When Sr₂VCl₆ in No. 150 is calculated with HSE06, the computed smallest valence-to-conduction band separation at the same k-point is 4.46 eV and the bandgap calculated with spin–orbit coupling (SOC) is 4.45 eV.

When Tl3TaS4 in I-43m is calculated with r2SCAN+rVV10, the magnetic moment is 0.00 Bohr magnetons per atom.

We ran an optimally tuned hybrid (PBE-based) on Ca₃Ti₂O₇ in No. 36 and found that its computed difference between the minimum direct gap and the fundamental gap with the optimally tuned hybrid functional is 0.05 eV, its optimally tuned short-range exact-exchange fraction is 25.6 % and its ⟨r²⟩ − ⟨r⟩² of the Wannier function used for tuning is 1.18 Å².

We ran r2SCAN on the (131) surface of GdNiSi2 in Cmcm and found that its r2SCAN molecular adsorption energy of H₂O is -0.87 eV.